Computed values

Q: What does PBEsol on HSE06 geometries give for In on Hf's site next to a vacancy of O in monoclinic HfO2 in P21/c (charge +2, spin 1/2, on the O site with 3 Hf at a mean 2.08 Å, about C1 symmetry)?
A: The summed spin population Σρ(Hf) is -0.03 electrons, the summed spin population Σρ(In) is 0.00 electrons and the summed spin population Σρ(O) is 1.03 electrons.